LDA (VWN) predicts that In5N4 in R-3m has a density of states within about 0.2 eV of the Fermi energy of 0.082 states/eV per atom.
r2SCAN gives MgCdZnTeO6 in R3, No. 146 a formation energy per atom of -1.7 eV/atom.
HSE06 gives InScB2N4 in I-42m, No. 121 (remark: doubtful: it includes the strain energy of another functional's geometry) a formation energy per atom of -0.4 eV/atom.
PET-OMAD-S (machine-learned potential) gives InGa2Al3P6 in Pmm2 a formation energy per atom of -0.4 eV/atom.
r2SCAN+rVV10 gives SrCaSb in I4/mmm (at 2 GPa) a volume of 32 Å^3/atom.
PBEsol gives Cd2Zn3Se4Te in R3m, No. 160 a min. optical phonon freq. at Γ (imag. as negative) of 21.49 cm^-1.
PBEsol gives Ba2LuPO6 in Fm-3m an effective mass of electrons of 0.41 m₀.
SevenNet-0 (machine-learned potential) gives Sr3ZnO4 in I-42m a formation energy per atom of -2.3 eV/atom.
HSE06 gives CsPbO6I in P312, No. 149 a calculated bandgap energy of 3.1 eV.
r2SCAN predicts that trirutile MgTa2O6 (+3% biaxial strain in the (001) plane) has a ΔE vs. the undeformed cell of 21.80 meV per atom and an average in-plane stress (tensile positive) of 9.798 GPa.
PET-MAD-S 1.6 (machine-learned potential) gives α-Mg2C3 a volume of 13 Å^3/atom.
LDA gives ordered Sn0.5Ge0.5P in I-42d, No. 122 (remark: doubtful: it includes the strain energy of another functional's geometry) a formation energy per atom of 0.2 eV/atom.
PBEsol gives CoNi2IrAl4 in Pmmm (remark: without LO-TO splitting) a highest optical phonon frequency at Γ of 438 cm^-1.
PET-MAD-S 1.6 (machine-learned potential) gives Ba5SrZn2 in I4/mmm a G_VRH of 6.83 GPa, an E_Hill of 17.46 GPa, a maximum zone-centre vibrational frequency of the computational cell of 97.64 cm^-1, a mixing energy relative to Sr3Zn and Ba3Zn in the P4/mmm structure of -7.273 meV per atom, a VRH Poisson's ratio of 0.278 and a longitudinal sound velocity vl (polycrystalline) of 2.360 km s⁻¹.
LDA gives BaCaCdSb2 in Cmc21, No. 36 (remark: doubtful: the gap is so narrow that the bands may be inverted) a directional harmonic mean hole mass ⟨1/mh*⟩⁻¹ of 0.182 m₀.
HSE06 predicts that Zn2Cd4SeTe5 in P3m1, No. 156 has an effective mass of electrons of 0.11 m₀.